First-principles data

Ba4PBiS (space group I4mm) by GGA-PBEsol -> harmonic average of the effective mass of holes over crystal directions 0.585 m₀
Mg₂AsBiO₆ (space group R3, no. 146), lattice parameters set to Mg₂ScBiO₆ values by r2SCAN meta-GGA -> harmonic average of the effective mass of holes over crystal directions 2.579 m₀, shear modulus (VRH average) 67.18 GPa, modulus of elasticity (Hill average) 173.2 GPa, second-order elastic constant C11 254.5 GPa, second-order elastic constant C12 99.11 GPa
C₄H₃N₃ (space group Pc, no. 7) by N12 (remark: doubtful) -> harmonic average of the effective mass of holes over crystal directions 7.534 m₀
PbCdSeTe (space group P3m1, no. 156) by r2SCAN meta-GGA -> harmonic average of the effective mass of holes over crystal directions 0.448 m₀
C16H4F6P2Se2 (space group P-1), at 6 GPa by optB88-vdW -> harmonic average of the effective mass of holes over crystal directions 1.414 m₀
CaTiN₂O₈ (space group C2/m, no. 12) by r2SCAN meta-GGA (remark: doubtful) -> harmonic average of the effective mass of holes over crystal directions 2.038 m₀
thiourea (CH₄N₂S) (space group Pnma, no. 62), pressure: 6 GPa by r2SCAN+D3(BJ) (remark: doubtful) -> harmonic average of the effective mass of holes over crystal directions 1.000 m₀
C24H20Si (space group P-421c), +1% biaxial strain in the (110) plane by rVV10 (remark: doubtful: the cell isn't fully relaxed) -> harmonic average of the effective mass of holes over crystal directions 2.694 m₀, strain energy per atom 0.135 meV/atom, mean in-plane stress (negative in compression) 0.223 GPa
C₅RuSe₅ (space group C2/c, no. 15) by r2SCAN+rVV10+SOC -> harmonic average of the effective mass of holes over crystal directions 1.065 m₀
PbGeIn₂F₁₀ (space group C2, no. 5) by GGA-PBEsol (remark: doubtful) -> harmonic average of the effective mass of holes over crystal directions 3.595 m₀
C12H10Cl2CdN2O4 (space group P-1) by rVV10 (remark: doubtful) -> harmonic average of the effective mass of holes over crystal directions 1.989 m₀
CuLuTe₂ (space group R-3m, no. 166) by vdW-DF-cx (remark: doubtful: the gap is so narrow that the bands may be inverted) -> harmonic average of the effective mass of holes over crystal directions 0.218 m₀